compound; space group; system; functional; remark; result
InGaB2As4; P1; under biaxial strain of -0.75% in the (001) plane; DFT (r2SCAN); -; "strain energy Es 1.130 meV atom⁻¹; average in-plane stress (σxx + σyy)/2 (tensile > 0) -1.263 GPa"
Pb3SnTe4; C2/m; under biaxial strain of -1% in the (001) plane; GFN1-xTB (tight binding); -; V/N 29 A^3/atom
RuAgF6; P-31c; -; DFT (r2SCAN); -; net magnetization 0.4 μ_B/atom
molybdenum diphosphide; C2/m; -; vdW-DF-cx; -; ΔHf -0.6 eV atom⁻¹
Mg4RhPd2Ag; R-3m; -; vdW-DF2; -; density of states within about 0.2 eV of the Fermi energy 0.413 states/eV per atom
Hf3Fe4Al; R-3m; -; rVV10; -; ΔHf -0.4 eV atom⁻¹
Mn2Ag; I4/mmm; -; DFT (r2SCAN); not the ground state; "spin polarization near EF -61.23 %; largest atomic spin magnetic moment 3.748 μ_B"
SbAlPAs; R3m; -; DFT (r2SCAN); doubtful: it includes the strain energy of another functional's geometry; ΔHf 0.1 eV atom⁻¹